Calculated properties

crystal & space group & experimental value & theory & remark & formation energy [eV/atom] \\
\hline
Na2SnSTe2 & P3m1 & - & DFT (r2SCAN) & - & -0.65 \\
LiBO2 & I-42d & LiBO2 (monoclinic, P21/c): formation enthalpy = -1018 kJ/mol & r²SCAN+D3(BJ)-ATM & - & -2.60 \\
MnNiGa & P6_3/mmc & - & MS-PBEl & doubtful: it includes the strain energy of another functional's geometry & -0.34 \\
GeHfO3 & R3m & - & DFT-PBEsol & - & -2.51 \\
K2PbSnCl6 & R3 & - & MACE-MPA-0 (machine-learned potential) & - & -1.57 \\
scheelite-type YVO4 & I4_1/a & - & WC & doubtful: it includes the strain energy of another functional's geometry & -3.18 \\
MnVCo6Ga4 & C2/m & - & mBEEF & doubtful: it includes the strain energy of another functional's geometry & -0.35 \\
LuBrI2 & P21/m & - & r²SCAN+rVV10 & doubtful: it includes the strain energy of another functional's geometry & -1.91 \\
Sc3HgGa2 & P4/mmm & - & GAM & - & -0.44 \\
BiSnSbTe4 & R3m & - & DFT (r2SCAN) & doubtful: it includes the strain energy of another functional's geometry & -0.22 \\
ordered Cs0.2K0.4Rb0.4F & C2/m & - & PET-MAD-S 1.6+D3(BJ) (machine-learned potential) & - & -2.96 \\
ordered WTiGe0.5Si3.5 & P4mm & - & optB86b-vdW & - & -0.32 \\
AuAlS2 & R-3m & - & rev-vdW-DF2 & - & -0.84 \\
NaBaNb2O6 & P4/mmm & - & DFT (r2SCAN) & - & -2.93 \\
TaNi2Si2 & I4/mmm & - & hybrid DFT (HSE06) & - & -0.57 \\
Zr7NbPd2 & Amm2 & - & PET-MAD-S 1.6 (machine-learned potential) & - & -0.24 \\
Cs2Ag2ThS4 & C2/m & - & DFT (r2SCAN) & - & -1.41 \\
ZrIrCoAl & F-43m & - & DFT (LDA) & - & -0.76 \\
AgSnGaF6 & P3 & - & rVV10 & - & -2.24 \\
Sn4Zn2S3Se3 & P3m1 & - & DFT (r2SCAN) & - & -0.47 \\
Cs2LiRhCl6 & P-3m1 & - & r²SCAN+D3(BJ)+SOC & - & -1.81 \\
ZrV3C4 & Pmm2 & - & PET-OMat-S (machine-learned potential) & doubtful: it relaxed to a cell whose proportions differ from the given one's by over 8% & 0.01 \\
MnBiSbO6 & P312 & - & DFT (LDA) & doubtful & -1.48 \\
SrAg5 & F-43m & - & PBEsol+D3(BJ) & - & -0.13 \\
TiZrVSe6 & R3 & - & hybrid DFT (HSE06) & doubtful: it includes the strain energy of another functional's geometry & -1.20 \\
TaNi2Ga & P4/mmm & - & hybrid DFT (HSE06) & doubtful: it includes the strain energy of another functional's geometry & -0.29 \\
Ra3Sr3S2O4 & P-1 & - & r²SCAN+D3(BJ) & - & -2.55 \\
Sc2ZnSb & Amm2 & - & hybrid DFT (HSE06) & doubtful: it includes the strain energy of another functional's geometry & -0.70 \\
Ag4Au2In & Cm & - & vdW-DF2 & - & -0.06 \\
Ba2Cd3Ag & R-3m & - & hybrid DFT (HSE06) & doubtful: it includes the strain energy of another functional's geometry & -0.25 \\
Sr2AuP & R-3m & - & PET-OMAD-S (machine-learned potential) & - & -0.83 \\
Sc2NiZn & P4/mmm & - & MACE-MPA-0 (machine-learned potential) & - & -0.44 \\